Compound	Case	Theory	Remark	C 1s XPS binding energy referred to the vacuum level of the surface before adsorption and calibrated to a single measured peak [eV]
α-cristobalite SiO2(101) with 4.9 single silanols per nm²	C atom (in C2H6AlO; bonded to 2 H, C and Al) of the adsorbed product of the step O-AlEt2* + H2O → O-AlEt(OH)* + C2H6 (earlier: AlEt3 monomer binds at O-H and loses Et as C2H6), coverage 0.61 per nm²	PBEsol ΔSCF on r2SCAN+rVV10 geometries	its lab check passed, but had no case like this; the product may have lower forms	289.19